Calculated properties

compound & system & theory & remark & thermochemical threshold at 0 K [eV] \\
\hline
gas-phase dissociative ionization e⁻ + GeH2(NMe2) → GeH2 + NMe2⁺ (rearranged) + 2 e⁻ & - & B2GP-PLYP-D3(BJ)//ωB97X-D3(BJ) & not checked against measurements & 7.92 \\
gas-phase dissociative ionization e⁻ + ScH(NEtMe)2 → ScH(NEtMe) + NEtMe⁺ (rearranged) + 2 e⁻ & - & B2GP-PLYP-D3(BJ)//ωB97X-D3(BJ) & not checked against measurements & 9.09 \\
gas-phase dissociative electron attachment e⁻ + La(NEtMe)2(OH) → La(NEtMe)(OH)⁻ + NEtMe & - & ωB97M-V//ωB97X-D3(BJ) & not checked against measurements & 2.82 \\
gas-phase dissociative ionization e⁻ + Ti(NMe2)(OH) → Ti(OH) + NMe2⁺ (rearranged) + 2 e⁻ & - & r2SCAN-D4//ωB97X-D3(BJ) & not checked against measurements; a ground state's spin is unsure & 9.53 \\
gas-phase dissociative ionization e⁻ + GeMe2(OMe)2 → GeMe(OMe)2 + CH3⁺ + 2 e⁻ & - & CCSD(T)//ωB97X-D3(BJ) & not checked against measurements & 13.33 \\
the gas-phase ion-pair formation e⁻ + CoCp(CO)(CNMe) → CoCp(CO)⁺ + CNMe⁻ (as loosely held pieces) + e⁻ & CNMe: methyl isocyanide & r2SCAN-D4//ωB97X-D3(BJ) & not checked against measurements; the double hybrid and the other functionals disagree; a ground state's spin is unsure & 9.56 \\
gas-phase dissociative ionization e⁻ + SiMe2(SMe) → SiMe2 + SMe⁺ (rearranged) + 2 e⁻ & - & B2GP-PLYP-D3(BJ)//ωB97X-D3(BJ) & not checked against measurements & 10.64 \\
the gas-phase dissociative ionization e⁻ + Ni(OH)(iPr-amd) → Ni(OH) + iPr-amd⁺ (rearranged) + 2 e⁻ & iPr-amd: N,N'-diisopropylacetamidinato & PBE0-D3(BJ)//ωB97X-D3(BJ) & not checked against measurements & 9.34 \\
gas-phase dissociative electron attachment e⁻ + PMe2(NEt2) → PMe(NEt2)⁻ + CH3 & - & CCSD(T)//ωB97X-D3(BJ) & not checked against measurements & 2.34 \\
the gas-phase dissociative electron attachment e⁻ + PtHMe(cod) → PtH(cod)⁻ (rearranged) + CH3 & cod: 1,5-cyclooctadiene & B2GP-PLYP-D3(BJ)//ωB97X-D3(BJ) & not checked against measurements & 1.87 \\
the gas-phase ion-pair formation e⁻ + P(NEtMe)2(OH) → P(NEtMe)2⁺ + OH⁻ + e⁻ & - & PBE0-D3(BJ)//ωB97X-D3(BJ) & not checked against measurements & 7.81 \\
gas-phase dissociative electron attachment e⁻ + YCl2(OSiMe3) → YCl2⁻ + OSiMe3 & - & ωB97M-V//ωB97X-D3(BJ) & not checked against measurements & 4.25 \\
gas-phase ion-pair formation e⁻ + La(NEtMe)2(OH) → La(NEtMe)2⁺ (rearranged) + OH⁻ + e⁻ & - & r2SCAN-D4//ωB97X-D3(BJ) & not checked against measurements & 7.93 \\
gas-phase ion-pair formation e⁻ + Si(OMe)3(acac) → Si(OMe)2(acac)⁺ + OCH3⁻ + e⁻ & acac: acetylacetonato & PBE0-D3(BJ)//ωB97X-D3(BJ) & not checked against measurements & 6.95 \\
the gas-phase dissociative ionization e⁻ + Si(SiMe3)Cl3 → Si(SiMe3)Cl2 + Cl⁺ + 2 e⁻ & - & CCSD(T)//ωB97X-D3(BJ) & not checked against measurements & 17.53 \\
gas-phase dissociative electron attachment e⁻ + SbMe2(NEt2) → SbMe(NEt2)⁻ + CH3 & - & r2SCAN-D4//ωB97X-D3(BJ) & not checked against measurements & 1.29 \\